First-principles data

Task: estimate the r²SCAN result for C15 ScAl2 (ε_biax = +1.5% in the (001) plane).
Answer: lowest zone-center optical phonon frequency (negative if imaginary) 166.5 cm^-1

Task: estimate the GFN1-xTB (tight binding) result for trigonal Ge3Sn in P-3m1 (ε_biax = -0.8% in the (0001) plane).
Answer: lowest zone-center optical phonon frequency (negative if imaginary) 26.66 cm^-1

Q: What does PW91 give for rhombohedral WTaCAl in R3m?
A: The lowest zone-center optical phonon frequency (negative if imaginary) is 120.2 cm^-1.

Task: estimate the MACE-MPA-0 (machine-learned potential) result for tetragonal Sr2TaSnO6 in P4/mmm.
Answer: lowest zone-center optical phonon frequency (negative if imaginary) 11.19 cm^-1

Task: estimate the LDA result for tetragonal Mg2CdZnO4 in P4/mmm.
Answer: lowest zone-center optical phonon frequency (negative if imaginary) 117.4 cm^-1

Task: estimate the MACE-MPA-0 (machine-learned potential) result for V2MoRu in Fm-3m (at 4.5 GPa).
Answer: lowest zone-center optical phonon frequency (negative if imaginary) 195.0 cm^-1

Task: estimate the PBE+D3(BJ) result for trigonal Zn2NCl in P3m1.
Answer: lowest zone-center optical phonon frequency (negative if imaginary) 69.27 cm^-1

Q: What does MACE-MPA-0 (machine-learned potential) give for tetragonal Zr2CB in P4/mmm?
A: The lowest zone-center optical phonon frequency (negative if imaginary) is 165.6 cm^-1.

Q: What does r²SCAN give for hexagonal close-packed Os (ε_biax = +1.5% in the (0001) plane)?
A: The lowest zone-center optical phonon frequency (negative if imaginary) is 167.8 cm^-1.

Q: What does PBEsol give for NaI in Fm-3m (-1.2% biaxial strain in the (001) plane)?
A: The lowest zone-center optical phonon frequency (negative if imaginary) is 113.8 cm^-1, the average electronic part of the relative permittivity is 3.518, the zero-frequency electronic refractive index (directional average) is 1.876 and the refractive index difference ne − no is 0.000.
Experimentally, unstrained NaI (Fm-3m) has an electronic permittivity of 2.93 (square of refractive index) and a refractive index of 1.77 (single crystal, at 589.3 nm).

Task: estimate the PBEsol result for orthorhombic InGaNAs in Pmm2.
Answer: lowest zone-center optical phonon frequency (negative if imaginary) 77.65 cm^-1

Q: What does PBEsol give for orthorhombic TiSi in Cmmm (ε_biax = +1.5% in the (010) plane)?
A: The lowest zone-center optical phonon frequency (negative if imaginary) is 165.2 cm^-1.

Task: estimate the LDA result for CuPt-ordered GaAlAs2 (under an applied pressure of 1 GPa).
Answer: lowest zone-center optical phonon frequency (negative if imaginary) 63.76 cm^-1

Task: estimate the PET-OMat-S (machine-learned potential) result for monoclinic HfTi2NiSi4 in Pm.
Answer: lowest zone-center optical phonon frequency (negative if imaginary) 92.54 cm^-1

Q: What does MACE-MPA-0 (machine-learned potential) give for orthorhombic TaW in Cmmm?
A: The lowest zone-center optical phonon frequency (negative if imaginary) is 129.6 cm^-1.

Q: What does PET-OMAD-S (machine-learned potential) give for rhombohedral Al2AsSb in R3m (shear strain of +2.25% between the [1-100] and [0001] directions)?
A: The lowest zone-center optical phonon frequency (negative if imaginary) is 59.18 cm^-1.